We ran binary-encounter-Bethe (BEB) theory on G0W0 levels//ωB97X-D3(BJ) on gaseous PtMe3(OH) (name: hydroxotrimethylplatinum) (remark: not checked against measurements) and found that its electron-impact ionization rate coefficient (Maxwellian electrons, kT = 2 eV) is 5.7e-16 m³/s, its electron-impact ionization rate coefficient (Maxwellian electrons, kT = 3 eV) is 4.4e-15 m³/s, its electron-impact ionization rate coefficient (Maxwellian electrons, kT = 5 eV) is 2.7e-14 m³/s and its electron-impact ionization rate coefficient (Maxwellian electrons, kT = 10 eV) is 1.4e-13 m³/s.

We ran binary-encounter-Bethe (BEB) theory on G0W0 levels//ωB97X-D3(BJ) on gaseous RhH (name: rhodium monohydride) (remark: not checked against measurements) and found that its electron-impact ionization rate coefficient (Maxwellian electrons, kT = 2 eV) is 5.9e-16 m³/s, its electron-impact ionization rate coefficient (Maxwellian electrons, kT = 3 eV) is 3.6e-15 m³/s, its electron-impact ionization rate coefficient (Maxwellian electrons, kT = 5 eV) is 1.8e-14 m³/s and its electron-impact ionization rate coefficient (Maxwellian electrons, kT = 10 eV) is 7.1e-14 m³/s.

When gaseous IrCp(CO)(NH3) (name: ammine(carbonyl)(cyclopentadienyl)iridium) is calculated with binary-encounter-Bethe (BEB) theory on G0W0 levels//ωB97X-D3(BJ) (remark: not checked against measurements), the electron-impact ionization rate coefficient (Maxwellian electrons, kT = 2 eV) is 2.9e-15 m³/s, the electron-impact ionization rate coefficient (Maxwellian electrons, kT = 3 eV) is 1.4e-14 m³/s, the electron-impact ionization rate coefficient (Maxwellian electrons, kT = 5 eV) is 5.9e-14 m³/s and the electron-impact ionization rate coefficient (Maxwellian electrons, kT = 10 eV) is 2.3e-13 m³/s.

We ran binary-encounter-Bethe (BEB) theory on G0W0 levels//ωB97X-D3(BJ) on gaseous HfCl (name: hafnium monochloride) (remark: not checked against measurements) and found that its electron-impact ionization rate coefficient (Maxwellian electrons, kT = 2 eV) is 1.7e-15 m³/s, its electron-impact ionization rate coefficient (Maxwellian electrons, kT = 3 eV) is 7.8e-15 m³/s, its electron-impact ionization rate coefficient (Maxwellian electrons, kT = 5 eV) is 3.1e-14 m³/s and its electron-impact ionization rate coefficient (Maxwellian electrons, kT = 10 eV) is 1.1e-13 m³/s.

When gaseous Se(iPr) (name: isopropylselenium) is calculated with binary-encounter-Bethe (BEB) theory on G0W0 levels//ωB97X-D3(BJ) (remark: not checked against measurements), the electron-impact ionization rate coefficient (Maxwellian electrons, kT = 2 eV) is 5.7e-16 m³/s, the electron-impact ionization rate coefficient (Maxwellian electrons, kT = 3 eV) is 3.9e-15 m³/s, the electron-impact ionization rate coefficient (Maxwellian electrons, kT = 5 eV) is 2.2e-14 m³/s and the electron-impact ionization rate coefficient (Maxwellian electrons, kT = 10 eV) is 1e-13 m³/s.

We ran binary-encounter-Bethe (BEB) theory on G0W0 levels//ωB97X-D3(BJ) on gaseous SiEt(NMe2) (name: (dimethylamido)(ethyl)silicon) (remark: not checked against measurements) and found that its electron-impact ionization rate coefficient (Maxwellian electrons, kT = 2 eV) is 8.6e-16 m³/s, its electron-impact ionization rate coefficient (Maxwellian electrons, kT = 3 eV) is 5.5e-15 m³/s, its electron-impact ionization rate coefficient (Maxwellian electrons, kT = 5 eV) is 3e-14 m³/s and its electron-impact ionization rate coefficient (Maxwellian electrons, kT = 10 eV) is 1.4e-13 m³/s.

When gaseous Mn(OH) (name: hydroxomanganese) is calculated with binary-encounter-Bethe (BEB) theory on G0W0 levels//ωB97X-D3(BJ) (remark: not checked against measurements), the electron-impact ionization rate coefficient (Maxwellian electrons, kT = 2 eV) is 4.9e-16 m³/s, the electron-impact ionization rate coefficient (Maxwellian electrons, kT = 3 eV) is 2.7e-15 m³/s, the electron-impact ionization rate coefficient (Maxwellian electrons, kT = 5 eV) is 1.3e-14 m³/s and the electron-impact ionization rate coefficient (Maxwellian electrons, kT = 10 eV) is 5.1e-14 m³/s.

When gaseous Ge(Me-amd)2 (name: bis(N,N'-dimethylacetamidinato)germanium) is calculated with binary-encounter-Bethe (BEB) theory on G0W0 levels//ωB97X-D3(BJ) (remark: not checked against measurements), the electron-impact ionization rate coefficient (Maxwellian electrons, kT = 2 eV) is 2.1e-15 m³/s, the electron-impact ionization rate coefficient (Maxwellian electrons, kT = 3 eV) is 1.2e-14 m³/s, the electron-impact ionization rate coefficient (Maxwellian electrons, kT = 5 eV) is 6.2e-14 m³/s and the electron-impact ionization rate coefficient (Maxwellian electrons, kT = 10 eV) is 2.8e-13 m³/s.

When gaseous Al(vinyl)3 (name: trivinylaluminium) is calculated with binary-encounter-Bethe (BEB) theory on G0W0 levels//ωB97X-D3(BJ) (remark: not checked against measurements), the electron-impact ionization rate coefficient (Maxwellian electrons, kT = 2 eV) is 5.8e-16 m³/s, the electron-impact ionization rate coefficient (Maxwellian electrons, kT = 3 eV) is 4.6e-15 m³/s, the electron-impact ionization rate coefficient (Maxwellian electrons, kT = 5 eV) is 2.9e-14 m³/s and the electron-impact ionization rate coefficient (Maxwellian electrons, kT = 10 eV) is 1.4e-13 m³/s.

We ran binary-encounter-Bethe (BEB) theory on G0W0 levels//ωB97X-D3(BJ) on gaseous BCl2 (name: boron dichloride) (remark: not checked against measurements) and found that its electron-impact ionization rate coefficient (Maxwellian electrons, kT = 2 eV) is 2e-16 m³/s, its electron-impact ionization rate coefficient (Maxwellian electrons, kT = 3 eV) is 1.6e-15 m³/s, its electron-impact ionization rate coefficient (Maxwellian electrons, kT = 5 eV) is 1.1e-14 m³/s and its electron-impact ionization rate coefficient (Maxwellian electrons, kT = 10 eV) is 5.9e-14 m³/s.

When gaseous Co(MeCp)2 (name: bis(methylcyclopentadienyl)cobalt) is calculated with binary-encounter-Bethe (BEB) theory on G0W0 levels//ωB97X-D3(BJ) (remark: not checked against measurements), the electron-impact ionization rate coefficient (Maxwellian electrons, kT = 2 eV) is 1.9e-15 m³/s, the electron-impact ionization rate coefficient (Maxwellian electrons, kT = 3 eV) is 1.1e-14 m³/s, the electron-impact ionization rate coefficient (Maxwellian electrons, kT = 5 eV) is 5.5e-14 m³/s and the electron-impact ionization rate coefficient (Maxwellian electrons, kT = 10 eV) is 2.5e-13 m³/s.

When gaseous Si(NH2)(OMe)2 (name: amidodimethoxosilicon) is calculated with binary-encounter-Bethe (BEB) theory on G0W0 levels//ωB97X-D3(BJ) (remark: not checked against measurements), the electron-impact ionization rate coefficient (Maxwellian electrons, kT = 2 eV) is 4.6e-16 m³/s, the electron-impact ionization rate coefficient (Maxwellian electrons, kT = 3 eV) is 3.2e-15 m³/s, the electron-impact ionization rate coefficient (Maxwellian electrons, kT = 5 eV) is 2e-14 m³/s and the electron-impact ionization rate coefficient (Maxwellian electrons, kT = 10 eV) is 1e-13 m³/s.

When gaseous 1-C6H12 (name: 1-hexene) is calculated with binary-encounter-Bethe (BEB) theory on G0W0 levels//ωB97X-D3(BJ) (remark: not checked against measurements), the electron-impact ionization rate coefficient (Maxwellian electrons, kT = 2 eV) is 3.2e-16 m³/s, the electron-impact ionization rate coefficient (Maxwellian electrons, kT = 3 eV) is 2.9e-15 m³/s, the electron-impact ionization rate coefficient (Maxwellian electrons, kT = 5 eV) is 2.1e-14 m³/s and the electron-impact ionization rate coefficient (Maxwellian electrons, kT = 10 eV) is 1.1e-13 m³/s.

We ran binary-encounter-Bethe (BEB) theory on Hartree-Fock orbitals with an ωB97M-V threshold on gaseous MeCp (name: methylcyclopentadienyl radical) (remark: not checked against measurements; its ionization threshold is unsure) and found that its electron-impact ionization rate coefficient (Maxwellian electrons, kT = 2 eV) is 6.3e-16 m³/s.

We ran binary-encounter-Bethe (BEB) theory on G0W0 levels//ωB97X-D3(BJ) on gaseous MoF3Cl (name: chlorotrifluoromolybdenum) (remark: not checked against measurements) and found that its electron-impact ionization rate coefficient (Maxwellian electrons, kT = 2 eV) is 1.4e-16 m³/s, its electron-impact ionization rate coefficient (Maxwellian electrons, kT = 3 eV) is 1.3e-15 m³/s, its electron-impact ionization rate coefficient (Maxwellian electrons, kT = 5 eV) is 1e-14 m³/s and its electron-impact ionization rate coefficient (Maxwellian electrons, kT = 10 eV) is 6.2e-14 m³/s.

We ran binary-encounter-Bethe (BEB) theory on G0W0 levels//ωB97X-D3(BJ) on gaseous SeHBr (name: bromohydridoselenium) (remark: not checked against measurements) and found that its electron-impact ionization rate coefficient (Maxwellian electrons, kT = 2 eV) is 4e-16 m³/s, its electron-impact ionization rate coefficient (Maxwellian electrons, kT = 3 eV) is 3e-15 m³/s, its electron-impact ionization rate coefficient (Maxwellian electrons, kT = 5 eV) is 1.7e-14 m³/s and its electron-impact ionization rate coefficient (Maxwellian electrons, kT = 10 eV) is 7.8e-14 m³/s.

We ran binary-encounter-Bethe (BEB) theory on G0W0 levels//ωB97X-D3(BJ) on gaseous Rh(hfac)(C2H4) (name: (ethylene)(hexafluoroacetylacetonato)rhodium) (remark: not checked against measurements) and found that its electron-impact ionization rate coefficient (Maxwellian electrons, kT = 2 eV) is 8.7e-16 m³/s, its electron-impact ionization rate coefficient (Maxwellian electrons, kT = 3 eV) is 5.9e-15 m³/s, its electron-impact ionization rate coefficient (Maxwellian electrons, kT = 5 eV) is 3.5e-14 m³/s and its electron-impact ionization rate coefficient (Maxwellian electrons, kT = 10 eV) is 1.8e-13 m³/s.

When gaseous LaCl3(CO) (name: carbonyltrichlorolanthanum) is calculated with binary-encounter-Bethe (BEB) theory on G0W0 levels//ωB97X-D3(BJ) (remark: not checked against measurements), the electron-impact ionization rate coefficient (Maxwellian electrons, kT = 2 eV) is 4.5e-16 m³/s, the electron-impact ionization rate coefficient (Maxwellian electrons, kT = 3 eV) is 4e-15 m³/s, the electron-impact ionization rate coefficient (Maxwellian electrons, kT = 5 eV) is 2.7e-14 m³/s and the electron-impact ionization rate coefficient (Maxwellian electrons, kT = 10 eV) is 1.4e-13 m³/s.

When gaseous SiCl3(iPr-amd) (name: trichloro(N,N'-diisopropylacetamidinato)silane) is calculated with binary-encounter-Bethe (BEB) theory on Hartree-Fock orbitals with an ωB97M-V threshold (remark: not checked against measurements), the electron-impact ionization rate coefficient (Maxwellian electrons, kT = 2 eV) is 6e-16 m³/s, the electron-impact ionization rate coefficient (Maxwellian electrons, kT = 3 eV) is 5.4e-15 m³/s, the electron-impact ionization rate coefficient (Maxwellian electrons, kT = 5 eV) is 3.9e-14 m³/s and the electron-impact ionization rate coefficient (Maxwellian electrons, kT = 10 eV) is 2.2e-13 m³/s.

When gaseous RhO (name: rhodium monoxide) is calculated with binary-encounter-Bethe (BEB) theory on G0W0 levels//ωB97X-D3(BJ) (remark: not checked against measurements), the electron-impact ionization rate coefficient (Maxwellian electrons, kT = 2 eV) is 4.7e-16 m³/s, the electron-impact ionization rate coefficient (Maxwellian electrons, kT = 3 eV) is 3.1e-15 m³/s, the electron-impact ionization rate coefficient (Maxwellian electrons, kT = 5 eV) is 1.6e-14 m³/s and the electron-impact ionization rate coefficient (Maxwellian electrons, kT = 10 eV) is 6.9e-14 m³/s.

When gaseous Pt(CO)3(py) (name: tricarbonyl(pyridine)platinum) is calculated with binary-encounter-Bethe (BEB) theory on Hartree-Fock orbitals with an ωB97M-V threshold (remark: not checked against measurements), the electron-impact ionization rate coefficient (Maxwellian electrons, kT = 2 eV) is 8e-16 m³/s, the electron-impact ionization rate coefficient (Maxwellian electrons, kT = 3 eV) is 5.4e-15 m³/s, the electron-impact ionization rate coefficient (Maxwellian electrons, kT = 5 eV) is 3.2e-14 m³/s and the electron-impact ionization rate coefficient (Maxwellian electrons, kT = 10 eV) is 1.6e-13 m³/s.

When gaseous B(OEt)2 (name: diethoxoboron) is calculated with binary-encounter-Bethe (BEB) theory on G0W0 levels//ωB97X-D3(BJ) (remark: not checked against measurements), the electron-impact ionization rate coefficient (Maxwellian electrons, kT = 2 eV) is 3.6e-16 m³/s, the electron-impact ionization rate coefficient (Maxwellian electrons, kT = 3 eV) is 2.8e-15 m³/s, the electron-impact ionization rate coefficient (Maxwellian electrons, kT = 5 eV) is 1.9e-14 m³/s and the electron-impact ionization rate coefficient (Maxwellian electrons, kT = 10 eV) is 1.1e-13 m³/s.

When gaseous SbH(tBu)2 (name: bis(tert-butyl)hydridoantimony) is calculated with binary-encounter-Bethe (BEB) theory on Hartree-Fock orbitals with an ωB97M-V threshold (remark: not checked against measurements), the electron-impact ionization rate coefficient (Maxwellian electrons, kT = 2 eV) is 9.7e-16 m³/s, the electron-impact ionization rate coefficient (Maxwellian electrons, kT = 3 eV) is 6.4e-15 m³/s, the electron-impact ionization rate coefficient (Maxwellian electrons, kT = 5 eV) is 3.8e-14 m³/s and the electron-impact ionization rate coefficient (Maxwellian electrons, kT = 10 eV) is 1.9e-13 m³/s.

We ran binary-encounter-Bethe (BEB) theory on G0W0 levels//ωB97X-D3(BJ) on gaseous ScCl3(NMe3) (name: trichloro(trimethylamine)scandium) (remark: not checked against measurements) and found that its electron-impact ionization rate coefficient (Maxwellian electrons, kT = 2 eV) is 4.8e-16 m³/s, its electron-impact ionization rate coefficient (Maxwellian electrons, kT = 3 eV) is 4.5e-15 m³/s, its electron-impact ionization rate coefficient (Maxwellian electrons, kT = 5 eV) is 3.2e-14 m³/s and its electron-impact ionization rate coefficient (Maxwellian electrons, kT = 10 eV) is 1.7e-13 m³/s.